First-principles data

[HSE06+D3(BJ)] As4Se3 (R-3m): formation enthalpy = -0.1 eV per atom
[RPA@r2SCAN] Ta2Pb (I4/mmm): formation enthalpy = 0.2 eV per atom
[DFT-HSE06] Mg2HgGe (Fm-3m): formation enthalpy = -0.2 eV per atom
[MACE-MPA-0 (machine-learned potential)] CaCu4In (F-43m): formation enthalpy = -0.2 eV per atom
[r2SCAN+SOC] MoRu3Si4 (R3): formation enthalpy = -0.5 eV per atom
[DFT-r2SCAN] Fr2AsP2 (Fmmm): formation enthalpy = -0.5 eV per atom
[DFT-HSE06] AuAg2Sn (I-4m2) (remark: doubtful: it includes the strain energy of another functional's geometry): formation enthalpy = -0.1 eV per atom
[DFT-HSE06] BaLa2Ru (R3m): formation enthalpy = -0.2 eV per atom
[RPA@r2SCAN] Ni4MgSb (C2/m): formation enthalpy = -0.1 eV per atom
[DFT (LDA)] NbAg5 (P4/mmm): formation enthalpy = 0.1 eV per atom
[WC] MgPdGa (P-6m2): formation enthalpy = -0.6 eV per atom
[r2SCAN+rVV10] ordered Cd0.5Zn0.5In2O4 (R3m): formation enthalpy = -1.7 eV per atom